First-principles data

* Sr<sub>10</sub>Bi<sub>4</sub>O<sub>3</sub> in I4/mmm: r2SCAN+rVV10 density 5.94 g/cm³, energy above competing phases 78 meV/atom, cohesive energy 3.96 eV/atom, states at Fermi level 0.37 per eV per atom
* Nb3N2 in R-3c: HSE06 hybrid DFT density 8.35 g/cm³, energy above competing phases 35 meV/atom
* Ruddlesden-Popper Ba2SnO4 in I4/mmm: phonons at Γ and the response to a field (r2SCAN) static permittivity, as AMSET was given it 17.3, polar phonon's effective energy 52 meV
* NaZr3N4 in R-3m: G0W0@r2SCAN lifetime of electrons at 2 eV by G0W0 4.1 fs, inelastic mean free path of electrons at 2 eV by G0W0 1.6 nm, inelastic mean free path of electrons at 5 eV by G0W0 0.7 nm
* HfTa<sub>3</sub>C<sub>2</sub> in P-3m1: r2SCAN, from the optical spectrum plasma energy of the free electrons 3.06 eV
* Sc3Mg2Tc in Cmmm: r2SCAN meta-GGA calculated band gap 0.00 eV
* Pd6BeSb2 in P-62m: r2SCAN meta-GGA formation energy -0.47 eV/atom
* Y<sub>6</sub>IrHg<sub>5</sub> in Immm: r2SCAN meta-GGA shear modulus 33 GPa, Young's modulus 86 GPa